{"formula": "trigonal AlAsSiS", "sg": "P3m1", "xc": "PBEsol+D3(BJ)", "remark": "without LO-TO splitting", "highest-frequency Γ mode without LO–TO splitting [1/cm]": 510}
{"formula": "tetragonal Ti2FePd9", "sg": "P4/mmm", "xc": "EAM (force field)", "remark": "without LO-TO splitting", "highest-frequency Γ mode without LO–TO splitting [1/cm]": 253}